First-principles data

DFT (LDA) gives rhombohedral cadmium tin telluride (Cd4SnTe5) in R-3m, No. 166 a calculated band-gap energy of 0.00 eV. hybrid DFT (HSE06) predicts that Li6PO5Br in F-43m (+1.5% biaxial strain in the (001) plane) has a calculated smallest direct gap of 6.972 eV, a strain energy of 1.536 meV per atom and an average in-plane stress (tensile positive) of 1.746 GPa. DFT (PBEsol) gives tetragonal palladium platinum nickel germanide (PdPtNi2Ge2) in P4mm, No. 99 a cell volume per atom of 13.3 Å³/atom. r²SCAN+D3(BJ) gives rhombohedral Ti-Nb-W-Al compound TiNb3W3Al in R3, No. 146 a DOS within ~0.2 eV of E_F of 0.553 states/eV per atom.